DFT results

According to HSE06 hybrid DFT, Cd2Si2Sb3As (C2) has a mean nearest-neighbour (NN) distance of arsenic for a coordination number of 4 of 2.530 angstrom and a mean nearest-neighbour (NN) distance of antimony for a coordination number of 4 of 2.697 angstrom.

At the DFT (PBEsol) level, Al3As2PS3Zn3 (Cm) shows a mean nearest-neighbour (NN) distance of arsenic for a coordination number of 4 of 2.410 angstrom and a mean nearest-neighbour (NN) distance of phosphorus for a coordination number of 4 of 2.337 angstrom.